- tetragonal LaRu2Si2N(100) in #139, 8.1 Å thick: r2SCAN+SOC surface formation energy 2.04 J m⁻²
- monoclinic Cu2ZnSiSe2Te2 in #5, indium substituting for zinc, 25% In doping: r2SCAN (remark: doubtful) total spin magnetic moment of the cell 0.333 μB, highest spin moment of any atom 0.069 μB
- trigonal ordered Hf0.5Zr0.5As0.5P0.5 in #164: PBEsol D(E) averaged from about 0.2 eV below to about 0.2 eV above EF 0.244 states/eV per atom, G_VRH 82.03 GPa, aggregate Young's modulus Y (VRH) 206.5 GPa, C11 210.8 GPa, C12 98.22 GPa, C13 106.3 GPa
- orthorhombic MgVO3 in #63, ruthenium substituting for vanadium, 1/6 substitution: HSE06 computed largest gap near EF 3.139 eV, computed energy gap between occupied and unoccupied states 3.139 eV, total spin magnetic moment of the cell 7 μB, highest spin moment of any atom 1.058 μB
- monoclinic Hf10PtSb5 in #5: SCAN+rVV10 D(E) averaged from about 0.4 eV below to about 0.4 eV above EF 0.606 states/eV per atom
- orthorhombic HRhS2 in #31: rVV10 CBM effective mass 0.31 m0
- tetragonal TiNi3Al4 in #139: PBEsol+DMFT computed band gap 0.00 eV
- trigonal Au4Ga3Sn3 in #156: r2SCAN D(E) averaged from about 0.4 eV below to about 0.4 eV above EF 0.327 states/eV per atom